First-principles data

a Si vacancy near the interface of SiO2 on 4H-SiC(1-100), 5.5 Å into the 4H-SiC from interface 1, at a site bonded to 4 C by DFT-r2SCAN (remark: one site in one model; shallow levels aren't counted; the defect moves or rebonds away from this site) => q(E_F = E_VBM), 4H-SiC 2 e, defect charge state with the Fermi level at the conduction band edge of 4H-SiC -3 e
interstitial C near the interface of Al2O3 on 4H-SiC(0001), 1.1 Å into the amorphous Al2O3 from interface 1, the Si face, (0001), of 4H-SiC against Al2O3, bonded to 1 Al + 2 O at charge +2, bonded to 3 Al + 1 O at charge -2 by HISS (remark: one site in one model; shallow levels aren't counted; includes a wider rearrangement of the stack; the defect moves or rebonds away from this site; its depth differs with its charge) => q(E_F = E_VBM), 4H-SiC 2 e, defect charge state with the Fermi level at the conduction band edge of 4H-SiC -2 e